Simulation summary

| Crystal | Symmetry | System | Method | Remark | Result |
|---|---|---|---|---|---|
| hafnon (HfSiO4) | - | substitutional lanthanum impurity at the hafnium site neighboring antisite silicon on the hafnium sublattice (LaHf–SiHf), charge -2, spin 1/2, about C1 symmetry, nucleus: Hf with 8 O at 2.00 to 2.36 Å, 3.94 Å from the atom with the most spin | r²SCAN on HSE06 geometries | the isotropic part lacks core polarization | isotropic ¹⁷⁷Hf hyperfine coupling a -1.93 MHz; axial ¹⁷⁷Hf hyperfine coupling b (A∥ = a + 2b) -0.08 MHz |
| cubic AlRh | Pm-3m | magnesium diffusing by the vacancy mechanism, on Rh's site, paired with a vacancy of Rh | r²SCAN | - | Bader charge of Mg (at the transition state) 1.58 e; magnetic moment of Mg (at the transition state) 0 μB; relaxation volume (at the transition state) 7.8 Å³; shortest Mg-Al distance (at the transition state) 2.57 Å; shortest Mg-Rh distance (at the transition state) 2.86 Å |
| zb-ZnO:Ga with Ga on 12.5% of cation sites and compensating cation vacancies on 6.25% | - | stress-free, one quasi-random Zn39Ga6O48 cell | HSE06 on r²SCAN+rVV10 geometries | not checked against measurements | highest filled level relative to the wurtzite phase's (aligned at the anions) 0.06 eV; lowest empty level relative to the wurtzite phase's (aligned at the anions) -0.12 eV |
| amorphous Ga-Zn oxide (Ga:Zn = 5:1) | - | Ga atom (bonded to 4 O; 3.83 Å from the defect) at an O vacancy holding one H (charge -1; as H on metal; the missing O was bonded to 3 Ga; nearest metals Ga at 1.5 Å, Ga at 1.5 Å, Ga at 1.8 Å, Ga at 3.3 Å and Ga at 3.5 Å) | LAK on r²SCAN geometries | such values missed their lab check; a learned potential made the glass; metals trap two of the electrons | quadrupole coupling C_Q of ⁷¹Ga -16.4 MHz |
| P42/nmc-phase ZrO2 whose cation sites are 6.25% Sc and whose anion sites are 3.12% Cl | - | stress-free, one quasi-random Zr30Sc2O62Cl2 cell | HSE06 on r²SCAN+rVV10 geometries | not checked against measurements; the tetragonal cell is distorted, and is tetragonal only on average | highest filled level relative to the polar Pca21 phase's (aligned at the anions) 0.35 eV; lowest empty level relative to the polar Pca21 phase's (aligned at the anions) 0.15 eV |
| cubic TiC | Fm-3m | phosphorus trapped by the titanium vacancy, P next to 4 C, host C displaced off the lattice sites | r²SCAN+rVV10 on rescaled r²SCAN geometries | not checked against measurements; the lowest interstitial has a host atom off its site, which may take a high barrier to reach; in the undisturbed crystal it would dissolve less, bind to vacancies more strongly and perhaps move faster; the lone vacancy reconstructs, with host C displaced off the lattice sites | binding energy of interstitial P to the vacancy (positive if they attract, without zero-point energy) 5.73 eV; binding energy of interstitial P to the vacancy (positive if they attract, with zero-point energy from r2SCAN) 5.72 eV |
| interstitial F at the Σ3 (111)[1-10] symmetric tilt grain boundary in CsCl-type NiAl | - | one solute atom per 0.57 nm² | r²SCAN | not checked against measurements | segregation energy from an interstitial site in bulk NiAl (negative if bound) (most stable site) -1.61 eV |
| amorphous phase of Y2Si2O7 | - | reaction Y-O + NH3 → Y-NH2 + H-O of one molecule with one Y-O bond, at one 2.3 Å bond picked as typical, with the attacked Y bonded to 7 O, and the leaving O to 4 Y at angles of 98°, 105° and 125° to the bond | r²SCAN+rVV10 | this method missed its lab check on reaction energies; a learned potential made the glass; other bonds change too; the search is unsure in glasses with a metal; the attacked bond doesn't fully break | free energy of reaction (each gas at 1 bar, 25 °C) 1.37 eV; free energy of reaction (each gas at 1 bar, 400 °C) 2.01 eV; free energy of reaction (each gas at 1 bar, 900 °C) 2.82 eV |
| N in a subsurface interstitial site of stepped Ru(10-15) | - | the most weakly bound atom of an adsorbed layer of 9.9 N atoms/nm² (10 per cell), with the others left on the surface, most stable site up to 2.15 Å deep | r²SCAN+rVV10 on rescaled rev-vdW-DF2 geometries | the same calculation in rev-vdW-DF2 missed its lab check on pure metals; reference state: metastable, as a structure with two adatoms bonded lies lower | energy relative to N on the surface -0.03 eV |
| ZrHfO4 | Pc | interstitial oxygen (O(i)), net spin 0 μB at charge 0 and 1 μB at charge -1 | HISS | one charge is never the lowest (negative U) | mass-weighted displacement ΔQ between the charge states (0/-1) 3.65 amu^½ Å; largest displacement of an atom between the charge states (0/-1) 0.43 Å |
| second transition state in the aqueous cleavage of the Si-O bond of Si(OSiH3)(OH)F-OSiH3 (a cluster model of SiO2) by HF with HCl | - | 3 further explicit waters, etchant at 1 mol/L, its parts already together, associative path; at this point: H transfer | ωB97M-V/SMD//B3LYP-D4 | - | Si-O Wiberg bond order (bond to the leaving group) 0.47; intrinsic atomic orbital charge on the central Si 1.97 e; intrinsic atomic orbital charge on the leaving O -0.91 e |
| (-111)-oriented monoclinic HfO2 after surface hydroxylation (2.3 × 10¹⁴ terminal and 2.3 × 10¹⁴ bridging OH groups/cm²) | - | C atom (in C4H10Ga; bonded to 2 H, C and Ga; one of 2 alike) of the adsorbed product of the step O-H* + GaEt3 → O-GaEt2* + C2H6, coverage 0.76 per nm² | PBEsol ΔSCF on r²SCAN+rVV10 geometries | not checked against measurements; the product may have lower forms | core-level C 1s binding-energy shift (relative to C bonded to 2 H, C and Ga in gaseous GaEt3) -0.76 eV |
| wurtzite GaN | P63mc | Mn on Ga's site next to Si on Ga's site, charge +1, Cs symmetry, local vibrational mode: the highest of 8, mainly a stretch of N-Si | r²SCAN | - | harmonic wavenumber 804 cm-1; harmonic wavenumber (³⁰Si in place of ²⁸Si at the defect's Si) 799 cm-1; harmonic wavenumber (¹⁵N in place of ¹⁴N at an N 1.75 Å from the defect's Si) 787 cm-1 |
| amorphous InGaO_x (In/Ga = 1/2) | - | O atom (bonded to 1 In and 2 Ga at 1.84 to 2.15 Å) (the higher in coupling of 2 such), defect-free, quenched sample 7 | LAK on r²SCAN geometries | such values missed their lab check; a learned potential made the glass | quadrupole coupling C_Q of ¹⁷O 5.62 MHz |
| gaseous Si(OH)3(OMe) | - | name: trihydroxy(methoxy)silane | binary-encounter-Bethe (BEB) theory on Hartree-Fock orbitals with an ωB97M-V threshold | this method missed its lab check | peak total electron-impact ionization cross section 11.5 Å² |
| F-43m phase of GaP with Te-for-P substitution at 6.25% of the P positions (doping level 1.5×10²¹ cm⁻³) | - | periodic array of neutral dopants, at the undoped r2SCAN lattice, no spin-orbit coupling | TASK on r²SCAN geometries | the same calculation in HSE06 missed its lab check | computed change in the band gap on doping (between the host-like band edges) -0.145 eV |
| amorphous InZnO_x (In/Zn = 1/2) | - | O atom (bonded to 1 In and 3 Zn; 3.30 Å from the defect) at interstitial H (charge -1; as a hydroxyl; nearest metals Zn at 2.2 Å, Zn at 2.2 Å, Zn at 2.6 Å, In at 2.7 Å and In at 2.9 Å) | r²SCAN | not checked against measurements; a learned potential made the glass; it may ionize in a larger cell; metals trap two of the electrons, and in HSE06 such forms are almost never as stable as charge +1; without the cell's charged background, about 0.2 eV higher per unit of positive charge; with the core hole its sign may differ | initial-state O 1s binding-energy shift (relative to its element's mean in the defect-free film) 0.08 eV; initial-state O 1s binding-energy shift (relative to the same atom without the defect) 0.12 eV |
| tetragonal CaAl4 | I4/mmm | nitrogen interstitial defect neighboring an aluminum monovacancy (N(i)–V(Al)), vacancy on the 4e Al site, in a hole beside the vacant site | r²SCAN | not checked against measurements | formation energy relative to that of N's most stable site (extreme Al-rich limit, where a native defect costs no energy) 0.67 eV; formation energy relative to that of N's most stable site (extreme Ca-rich limit, where a native defect costs no energy) 0.00 eV; formation energy relative to that of N's most stable site (chemical potentials midway between their two extremes) 0.31 eV |
| β-Si3N4(0001) with 6.0 NH2 and 6.0 NH per nm² | - | N atom (in C4H12N2Si; bonded to 2 C and Si; N-C 1.38 to 1.45 Å, N-Si 1.75 Å) of the adsorbed product of the step N-SiH(NMe2)2* + H → N-SiH(NMe2)(NMeCH2)* + H2 (earlier: SiH(NMe2)3 binds at N-H and loses NMe2 as HNMe2), coverage 0.67 per nm² | HSE06 ΔSCF on r²SCAN+rVV10 geometries | not checked against measurements; the product may have lower forms | core-level N 1s binding-energy shift (relative to N bonded to 2 C and Si in gaseous SiH(NMe2)3) -0.74 eV |
| TiSi | Pnma | S trapped at a vacancy of Si, S next to 7 Ti and 2 Si, including the vacancy's formation, S taken from S2 gas, removed Si referred to the pure element | r²SCAN+rVV10 on rescaled r²SCAN geometries | not checked against measurements | solution energy (without zero-point energy) -0.46 eV; solution energy (with zero-point energy from r2SCAN) -0.43 eV |
| SiO2(101) surface (α-cristobalite) bearing 4.9 OH/nm² as single silanols | - | reaction O-SnCl* + Sb(SiMe3)3 → O-Sn(Sb(SiMe3)2)* + SiMe3Cl (ligand swap with a co-reactant; following O-H* + SnCl2 → O-SnCl* + HCl; the grafted Sn is bonded to one O and one OH of the surface), 1.63 nm² cell | rev-vdW-DF2//r²SCAN+rVV10 | not checked against measurements | activation barrier (from the adsorbed state) 1.25 eV; transition-state energy (relative to the separated reactants) 0.20 eV; reverse barrier (from the adsorbed products) 0.73 eV |
| SiBrCl2* dissociation into SiCl2* + Br* on ScSi(010) (Sc/Si termination, c < a < b setting) | - | - | RPBE//rev-vdW-DF2 | not checked against measurements | reaction energy (each species adsorbed separately) -1.16 eV |
| (100) germanium substrate, originally bare with buckled dimers in a p(2×2) pattern, that has taken up 6.3 × 10¹⁴ F atoms cm⁻² | - | recoil ejection of F from the surface, kick along the outward normal to the F atom, which has 1 F-Ge bond to the surface and is outermost, 1.28 nm² cell at 0 K | r²SCAN | Bader's method divides the host's own bonds unreliably | mean Bader charge of the Ge bonded to it (before the kick) 0.66 e |
| wurtzite BeO | P63mc | Ga(i) diffusion, path: the lowest for long-range travel within one plane, charge +1 | GGA-PBEsol | a rival form or path lies close; not checked against measurements | migration volume (positive if pressure raises the barrier) 2.7 Å³; slope of the migration barrier with tensile biaxial strain in the (001) plane 25 meV/%; slope of the migration barrier with tensile strain under uniaxial stress along [100] (minimum over orientations) -25 meV/%; slope of the migration barrier with tensile strain under uniaxial stress along [100] (maximum over orientations) 36 meV/% |